Computed values

With GGA-PBE, we obtain for ScInGa2O6 (space group Cm, #8) a mixing enthalpy with respect to C2/m InGaO3 and C2/m ScGaO3 of 5.174 meV/atom.